alpha-cristobalite SiO₂ (101) surface carrying 4.9 × 10¹⁴ single silanols/cm², band of the skeletal bend at CH bonded to two C and Hf (mixed with the bend of CH bonded to two C and Hf; skeletal bend at Hf bonded to five C and three O; the higher in wavenumber of 2 such; 2 modes per cell) at the reacting site after the step O-Hf(C5H5)(NMe2)(OH)* + H2O → O-Hf(C5H5)(OH)2* + HNMe2 (earlier: HfCp(NMe2)3 binds at O-H and loses NMe2 as HNMe2, then H2O replaces the grafted group's NMe2 with OH, releasing HNMe2), 1.6 nm² surface cell by DFT (PBEsol) (remark: not checked against measurements; the product may have lower forms) -> absolute IR intensity A per cell (E-field perpendicular to the surface) 0.1 km/mol
gas-phase protolytic ligand exchange between SnCl₄ and CH₃CH(CH₃)OH forming Sn(CH₃CH(CH₃)O)Cl₃ and HCl by ωB97M-V//ωB97X-D3(BJ) (remark: this method missed its lab check on activation energies; the saddle lies below the separated products) -> activation enthalpy at 298 K relative to the separated reactants on the singlet surface 37.8 kJ mol⁻¹
hydroxylated m-HfO₂(-111) with 2.3 terminal and 2.3 bridging OH per nm², reaction O-GaMe2* + H2O → O-GaMe(OH)* + CH4 (co-reactant's ligand exchange; following O-H* + GaMe3 → O-GaMe2* + CH4; the grafted Ga is bonded to one O and one OH of the surface), cell area 1.31 nm² by HSE06-D3(BJ)//r2SCAN+rVV10 -> calculated HOMO–LUMO gap of the thin slab before reaction (including surface states) 5.44 eV, highest occupied level of the slab relative to the vacuum level before the reaction -7.17 eV, slab LUMO energy relative to vacuum before the reaction step -1.73 eV, calculated electronic gap of the thin slab model with its surface states in the TS structure 5.81 eV, calculated thin-slab Eg including surface states after reaction and desorption of any gaseous byproduct 5.88 eV, highest occupied level of the slab relative to the vacuum level after the reaction and removal of any gaseous product -7.30 eV
initially bare Ge(100), with buckled dimers (p(2×2)), then modified (added O: 1.6 per nm²), recoil ejection of O from the surface, kick along the outward normal to the O atom, which has 2 O-Ge bonds to the surface and lies 0.10 Å below the highest atom, 1.28 nm² cell at 0 K by PBEsol on r2SCAN geometries (remark: the same calculation in r2SCAN missed its lab check on differences between elements' cohesive energies) -> E_removal (neutral O to infinite separation, unrelaxed) 6.53 eV
zincblende GaP, As_Ga defect, net spin moment: 0 μB for charge 0, 1 μB for charge -1 by HISS (remark: such values missed their lab check) -> vertical photoionization energy for electron emission from charge state -1 0.90 eV, Eem for hole capture at q = -1 (vertical, if radiative) 1.65 eV
SiO₂-capped Si₀.₇₅Ge₀.₂₅(001) pseudomorphically strained to silicon, Si atom (bonded to 4 Si at 2.34 to 2.63 Å; 2.1 Å from the defect's centre; 3.5 Å into the Si0.75Ge0.25 from the interface) at a Ge vacancy (charge 0; 2.1 Å into the Si0.75Ge0.25 from the interface) in a stack by PBEsol ΔSCF on HSE06 geometries (remark: atoms' shifts narrowly missed their lab check; one small model of the interface; the alloy is an ordered stand-in; the frozen core made Si's shifts 12% too large in test molecules) -> Si 2p CLS vs. the same atom with the defect absent -0.40 eV, initial-state contribution to the Si 2p core-level shift relative to the same atom without the defect -0.33 eV, core-hole screening contribution to the Si 2p shift with respect to the same atom in the absence of the defect -0.07 eV
gaseous Cr(C11H12O)(CO)3 (C11H12O has SMILES C=C(C)C1Cc2ccccc2O1), from the solid, SG P43212, 8 formula units in the primitive cell by rev-vdW-DF2 -> permanent electric dipole moment (μ) 6.36 D, average chromium–carbon bond length 2.090 angstrom
Si nitride Si-N bond cleavage by OH⁻ (Si(NH₂)₃-NH₂ cluster, aqueous phase), no extra explicit H2O, [etchant] = 1 M, associative mechanism by ωB97M-V/SMD//B3LYP-D4 (remark: this method missed its lab check; the change with temperature is unreliable; with so few waters the barrier may be far off; ωB97M-V's Si-N barriers are far below those from measured etch rates) -> Gibbs free energy of activation ΔG‡ at 80 °C for the greatest climb from the reactants or any previously reached minimum 84.5 kJ mol⁻¹, log10 of the pseudo-first-order Eyring rate constant per bond in s⁻¹ at 80 °C and 1 mol/L etchant 0.4
amorphous In-Ga-Zn-O (In:Ga:Zn = 5:1:6), Zn atom (bonded to 4 O; 3.32 Å from the defect) at an O vacancy (charge 0; the missing O was bonded to 2 In and 2 Zn; nearest metals In at 1.6 Å, In at 1.9 Å, Zn at 2.3 Å, Zn at 2.7 Å and Zn at 2.9 Å) by DFT (r2SCAN) (remark: not checked against measurements; a learned potential made the glass; with the core hole its sign may differ) -> ΔEB(Zn 1s, initial state) with respect to the pristine-film Zn average -0.20 eV, Zn 1s binding energy shift in the initial-state approximation, relative to the same atom without the defect -0.17 eV
abstraction SiCl(CH₃)₃(g) + F(g) → SiCl(CH₂)(CH₃)₂(g) + HF(g) by ωB97X-D3(BJ) -> C–H bond distance (reacting bond, first reactant) 1.10 angstrom, Mayer bond index for the C-H bond that reacts in the first reactant 0.93, Hirshfeld atomic charge of the carbon at the reaction centre in the first reactant -0.24 e
N dangling bond (backed by two Al and one Ga) near the interface of SiO₂ on the polar faces of Al₀.₂₅Ga₀.₇₅N, 0.8 Å into the Al0.25Ga0.75N from interface 2, the N face, (000-1), of Al0.25Ga0.75N against SiO2, total charge 0, reaction: N-H + H′2 → N-H′ + HH′ by DFT (r2SCAN) (remark: one path at one site in one model; only H's modes are counted; not checked against measurements) -> ΔZPE of the forward barrier for H -0.068 eV, ZPE(TS) − ZPE(initial state), D isotope -0.048 eV, ZPE correction to the reverse activation energy (H) -0.068 eV, zero-point shift of the backward barrier, ²H -0.048 eV, reaction-energy shift from zero-point motion for ¹H -0.001 eV, reaction ZPE change, products minus reactants, with D 0.000 eV
protolytic elimination of HCl from W(OH)₃Cl₂ + H₂O to form W(OH)₄Cl in the gas phase by ωB97X-D3(BJ) -> W–Cl bond distance (reacting bond, first reactant) 2.28 angstrom, Mayer bond index for the W-Cl bond that reacts in the first reactant 1.09, Hirshfeld atomic charge on tungsten in reactant 1 0.72 e, length of the reacting H–O bond in the second reactant 0.96 angstrom, Mayer bond order of the reacting H-O bond in the second reactant 1.00
c-Si, In_Si–Feᵢ pair, ground-state configuration in each charge state by DD-r2SCAN -> defect relaxation volume for q = 0 15.4 Å^3, lowest (most negative or least positive) strain derivative of the formation energy among defect orientations, (001) biaxial tension, q = 0 -130 meV/%, upper bound over defect orientations of the formation energy change per unit tensile biaxial strain in the (001) plane, defect charge 0 -100 meV/%, minimum ∂E_form/∂ε over orientations, uniaxial tension along [110] with lateral relaxation, charge state 0 -61 meV/%, highest slope of formation energy vs. tensile strain among defect orientations, uniaxial stress along [110], charge 0 -33 meV/%
amorphous gallium zinc oxide with an atomic Ga:Zn ratio of 1:2, O atom (bonded to 1 Ga and 3 Zn; 3.53 Å from the defect) at an O vacancy holding two H (charge +2; as one H on metal and a hydroxyl; the missing O was bonded to 1 Ga and 3 Zn; nearest metals Zn at 1.7 Å, Zn at 2.0 Å, Zn at 2.9 Å, Ga at 3.0 Å and Zn at 3.1 Å) by LAK on r2SCAN geometries (remark: such values missed their lab check; a learned potential made the glass; includes a lasting rearrangement of the glass; the sign means little, as η is near 1) -> nuclear quadrupole coupling constant C_Q of ¹⁷O -1.93 MHz
H_i near HfO₂/Ga-terminated GaAs(001), 2.5 Å into the GaAs from interface 2, the lower cation-terminated (001) face of GaAs against HfO2, bonded to 1 As at charge +1, bonded to 1 Ga at charge -1 by hybrid DFT (HSE06) (remark: one site in one model; its depth differs with its charge; this method missed its lab check; includes rebonding) -> 1D configuration coordinate offset ΔQ, charge states +1/-1 15.9 amu^½ Å
free-standing Hf₀.₅Zr₀.₅O₂ slab (parent phase: antipolar orthorhombic Pbca, orientation: (211), cation layers: 5), Miller indices referred to a 10.0 × 5.2 × 5.1 Å cell, alternating Hf and Zr planes, 4 O replaced by NH per 90 Å² cell on each surface by PBEsol on r2SCAN+rVV10 geometries (remark: not checked against measurements) -> E_surf (mean of both faces, relative to the crystal and free NH3 and H2O at 0 K) 1.93 J/m², ΔE vs. bulk m-phase (P21/c) and free NH₃ and H₂O at 0 K 584.0 meV per cation, parent bulk phase energy with the monoclinic (P21/c) bulk set to zero 40.9 meV per cation, surface functionalization energy per O replaced by NH (from the bare film, reactant NH₃, byproduct H₂O, negative if downhill) 0.965 eV
substitutional Co on the Al site at the Σ7(321)[-111] symmetric tilt grain boundary in CsCl-type NiAl, 1.09 solutes per nm² of boundary by DFT (r2SCAN) -> minimum Co-Ni distance 2.40 angstrom, minimum Co-Al distance 2.49 angstrom, net atomic charge of the Co solute from Bader analysis -0.08 e, change in grain boundary normal expansion with respect to the clean boundary -0.01 angstrom, μ(Co solute) 1.88 Bohr magnetons
Ru2Al3 (space group I4/mmm), dissolved Si, rich limits set by the pure elements or spontaneous vacancies, ignoring other compounds by PBEsol on r2SCAN geometries (remark: the same calculation in r2SCAN missed its lab check) -> activation energy for Al-vacancy-mediated diffusion at equilibrium under Ru-rich conditions, referenced to the most stable site 3.17 eV, activation energy for Al-vacancy-mediated diffusion at equilibrium under Al-rich conditions, referenced to the most stable site 4.29 eV
Pd_6/1T-HfS₂ (monolayer), most stable configuration found, no reaction with the surface by r2SCAN+rVV10 (remark: this method missed its lab check; a larger cell may hold a lower, longer shape; this method wrongly makes the bulk metal magnetic) -> energy per atom relative to the bulk metal 1.04 eV
Cl diffusing outward at the Al-terminated γ-phase TiAl(110) surface, indices of the four-atom cell, 1.5 Cl atoms/nm², from its most stable site up to 2.15 Å deep to that on the surface by BEEF-vdW on rescaled rev-vdW-DF2 geometries (remark: not checked against measurements; metastable, as a structure with a displaced host atom lies lower; the saddle leads to a state with a displaced host atom) -> effective barrier for the overall process, ZPE not included 0.14 eV
rocksalt-structured AlN with 8.33% of its cation sites taken by Ga and 8.33% by Gd, unstressed, disorder represented by a single Al₄₀Ga₄Gd₄N₄₈ quasirandom cell by HSE06 on r2SCAN+rVV10 geometries (remark: the same calculation in r2SCAN+rVV10 missed its lab check) -> energy difference from the wurtzite phase, E − E_wurtzite 421.6 meV per formula unit
amorphous In-Ga-Zn-O (In:Ga:Zn = 1:1:4), Zn atom (bonded to 4 O; 2.97 Å from the defect) at interstitial H (charge +1; as a hydroxyl; nearest metals Zn at 2.4 Å, Ga at 2.4 Å, Zn at 2.6 Å, In at 2.7 Å and Ga at 2.8 Å) by DFT (r2SCAN) (remark: such values missed their lab check; a learned potential made the glass; includes a lasting rearrangement of the glass) -> ⁶⁷Zn C_Q 11.4 MHz, EFG asymmetry parameter η 0.45
a shorted capacitor of tetragonal (P4mm) PbZr0.5Ti0.5O3 (001) between Cu(001) electrodes, 16 cation planes thick, ending in (Zr,Ti)O2 below and PbO above, ordered alloy, fcc Cu strained to fit the film, single domain, polarized away from the top interface, planes counted from the interface that the polarization points away from by r2SCAN+rVV10 (remark: not checked against measurements; an interface reacted) -> out-of-plane polar off-centering of cations relative to anions in cation plane 7 0.46 angstrom, out-of-plane polar off-centering of cations relative to anions in cation plane 8 0.34 angstrom, out-of-plane polar off-centering of cations relative to anions in cation plane 9 0.46 angstrom, out-of-plane polar off-centering of cations relative to anions in cation plane 10 0.34 angstrom, out-of-plane polar off-centering of cations relative to anions in cation plane 11 0.46 angstrom, out-of-plane polar off-centering of cations relative to anions in cation plane 12 0.34 angstrom
Zn/Ti co-substituted wurtzite AlN with cation-site fractions of 16.7% Zn and 16.7% Ti, (0001) epitaxial film, -2% biaxial strain, alloy modeled by one Al₃₂Zn₈Ti₈N₄₈ SQS, polarization reversal of 48 formula units along the lowest path found without constraints by r2SCAN+rVV10 (remark: not checked against measurements) -> transition-state energy for polarization switching, relative to the initial polar state 92.2 meV per formula unit